Computed values

crystal	symmetry	system	functional	result
Y2TeSe	P6_3/mmc	I(Se) defect, 1 out of 8	GGA-PBEsol	DOS near EF (about ±0.4 eV) 0.403 states/eV per atom
CdPb4S3Se2(11-20)	R3m	d_slab = 4.2 Å	HISS	IP 5.66 eV